DFT results

[HSE12] orthorhombic ErCoAg [Imma, no. 74]: net spin moment = 1.6 μ_B/atom
[DFT (LDA)] tetragonal NiCo2GeSi2 [P4mm, no. 99], at the lattice parameters of RuCo2GeSi2: net spin moment = 0.0 μ_B/atom